DFT results

- an O vacancy near the interface of amorphous Al2O3 on ZnO(11-20), 2.1 Å into the amorphous Al2O3 from interface 1, at a site bonded to 3 Al: HISS (remark: one site in one model; shallow levels aren't counted; a lower structure may be missing) q (E_VBM ≤ EF ≤ E_CBM, ZnO) 2 e